The non-dissociated screw dislocation in gallium arsenide (GaAs) in F-43m (Burgers vector 1/2⟨110⟩, line along ⟨110⟩, core structure: shuffle set, in the middle of a six-membered ring, dipole array with cores 20 Å apart) was studied in r2SCAN meta-GGA (remark: not checked against measurements), where its shortest Ga–As bond in the dislocation core equals 2.38 Å and its largest Ga–As bond distance in the core region equals 2.71 Å.